First-principles data

When Ge on Si's site near the interface of nitrided SiO2 on the polar faces of 4H-SiC (3.2 Å into the 4H-SiC from interface 1, the Si face, (0001), of 4H-SiC against nitrided SiO2) is calculated with hybrid DFT (HSE06) (remark: one site in one model; shallow levels aren't counted), the stable net charge throughout the forbidden gap of the 4H polytype of SiC is 0.00 e.